First-principles data

## adsorbate-free Co(0001), Ta atom (bonded to 5 Cl, and to 3 Co of the surface) of intact adsorbed TaCl5, adsorption density 1.19 nm⁻²
r²SCAN on r²SCAN+rVV10 geometries results
ground-state Bader charge of Ta: 1.98 e
Bader atomic charge q(Ta) in the core-hole final state, hole charge counted: 1.48 e
local spin magnetic moment on Ta in the ground state: -0.55 Bohr magnetons
spin magnetic moment localised on the tantalum site with the core-level vacancy present: -1.43 Bohr magnetons
adsorbate's uptake of Bader electrons in response to core ionisation (overstates the charge transfer): 1.26

## amorphous Al2O3 with an amorphous ZrO2 overlayer, O atom (bonded to 2 Zr at 1.97 to 2.00 Å with an angle of 142°; 5.4 Å from the defect's centre; 5.1 Å into the amorphous ZrO2 from the other interface) at an O vacancy (charge 0; 1.8 Å into the amorphous ZrO2 from the interface) in a stack
r²SCAN ΔSCF on HSE06 geometries results
remark: atoms' shifts narrowly missed their lab check; one small model of the interface
O 1s core-level shift with respect to the mean binding energy in the interior of a-ZrO2 without the defect: -0.37 eV

## 4-cation-layer free-standing (001) slab of α-PbO2-structured SnO2 (Pbcn), indices defined for lattice constants 4.7, 5.7, 5.2 Å, nothing adsorbed
r²SCAN on r²SCAN+rVV10 geometries results
remark: not checked against measurements; it may have no barrier to the lower form; only metastable
magnitude of the vacuum potential step across the slab: 0.00 eV

## reaction TaHCp2(NH)* → TaCp2(NH)* + H* on N-terminated ε-TaN(10-11)
harmonic transition-state theory on rev-vdW-DF2 results
remark: this method missed its lab check on barriers
log10 k_fwd (s⁻¹) at 200 °C: 12.1
log10 k_fwd (s⁻¹) at 300 °C: 12.4
log10 k_fwd (s⁻¹) at 400 °C: 12.5
log10 of the reverse reaction rate per site in s⁻¹ at unit coverages and 300 °C: 8.0

## (0001) surface of β-Si3N4 covered with 6.0 F/nm² and 6.0 NH/nm², etch step (*N)SiF3 + Cl(g) → *N• + SiClF3(g) (Cl• breaking the last Si-N back bond, from the Si side; once the site has reacted with 2 HF), 1.50 nm^2 surface supercell
transition-state theory on RPBE//r²SCAN+rVV10 results
remark: r2SCAN+rVV10 missed its lab check on barriers; semilocal DFT tends to lower or remove radicals' barriers; without the halogen atom's spin-orbit coupling
log10(rate/s⁻¹) per free site, from the gas at 1 Torr and 25 °C: 1.9
log10(rate/s⁻¹) per free site, from the gas at 1 Torr and 250 °C: 2.7
log10(rate/s⁻¹) per free site, from the gas at 1 Torr and 600 °C: 3.1

## tin at the Mo(110)//bcc Ta(110) coincidence interphase boundary, one impurity atom per 0.63 nm², near-coincidence match of 9:8 surface cells, in-plane rotation 19.5°, misfit accommodated by straining the tantalum 1.1% and 1.1%
GGA-PBEsol results
remark: the same calculation in r2SCAN missed its lab check; an idealized interface, with no sites tried inside the Ta; an atom of the conductor has entered the other material
free-surface minus interface segregation energy per solute atom (Rice-Wang, negative = embrittling), with the solute on the Ta fracture surface: -2.51 eV

## one-electron reduction of aqueous [MoO2Cl2(OH)(H2O)]⁻ to [MoOCl2(OH)3]²⁻
r²SCAN-D4/SMD//B3LYP-D4 with no outer waters and a literature proton hydration energy results
remark: the same calculation in ωB97M-V/SMD missed its lab check; the method's mean absolute error on like measurements is 0.26 V
standard electrode potential relative to the standard hydrogen electrode (SHE): -0.71 V

## first transition state (TS1) for OH⁻ attack on In(OH)2(H2O)-PH2 (a cluster representing InP) leading to In–P bond rupture in water, 3 further explicit waters, etchant at 1 mol/L, hydrolysis; at this point: In-P breaks
B3LYP-D4/C-PCM results
In–P distance to the leaving group: 3.533 Å
imaginary-mode frequency ν_i (magnitude): 78 cm-1

## interstitial oxygen close to the interface between Al2SiO5 and GaN(0001), 0.0 Å into the amorphous Al2SiO5 from interface 2, the N face, (000-1), of GaN against Al2SiO5, bonded to 1 Al + 3 Ga at charge +2, bonded to 1 Ga + 2 Si at charge -2
HSE results
remark: one site in one model
total spin magnetization in charge state -2: 0.00 Bohr magnetons
shortest bond length of the O atom, to Si, charge state -2: 1.593 Å
atomic charge of O in the intrinsic atomic orbital basis, charge state -2: -0.88 e

## bare wurtzite ZnO(10-10), surface Zn atom (bonded to 3 O, and to F of the adsorbate; 1.0 Å below the adsorbate-free surface's top heavy atom; Zn-O 1.86 to 1.96 Å, Zn-adsorbate F 2.01 Å; one of 3 alike) beside the adsorbed product of the step WF5* → WF4* + F* (earlier: WF6 dissociates at its bond to F), coverage 0.75 per nm²
r²SCAN ΔSCF on r²SCAN+rVV10 geometries results
remark: its lab check passed, but had no case like this; its calibration, in a metal, may not carry over; the product may have lower forms
E_B(Zn 2p3/2) (adsorbate-free surface E_vac = 0, calibrated to one experimental line): 1026.28 eV

## cubic boron nitride, magnesium substituting for boron (Mg_B), charge 0, spin 1/2, about C3v symmetry, nucleus: Mg with 4 N at 1.82 to 1.87 Å, part of the defect, 1.87 Å from the atom with the most spin
HSE results
²⁵Mg quadrupolar coupling constant C_Q: 17.4 MHz
EFG asymmetry parameter η: 0.00
atomic spin population (Voronoi partitioning): 0.026 electrons
PAW-sphere s spin population of the atom: -0.004 electrons
integrated p spin density inside the atomic PAW sphere: 0.016 electrons
d-projected spin magnetization within the atom's PAW sphere: 0.010 electrons

## a-In–Ga–Zn–O with cation ratio In:Ga:Zn = 10:1:1, O atom (bonded to 4 In; 3.01 Å from the defect) at interstitial H (charge -1; as a hydroxyl; nearest metals In at 2.5 Å, In at 2.7 Å, In at 2.8 Å, Ga at 2.8 Å and Ga at 2.9 Å)
r²SCAN results
remark: not checked against measurements; a learned potential made the glass; it may ionize in a larger cell; metals trap two of the electrons, and in HSE06 such forms are almost never as stable as charge +1; without the cell's charged background, about 0.2 eV higher per unit of positive charge; with the core hole its sign may differ
O 1s binding energy shift in the initial-state approximation, relative to the O mean in the pristine film: 0.07 eV
change in the atom's initial-state O 1s binding energy on introducing the defect: -0.20 eV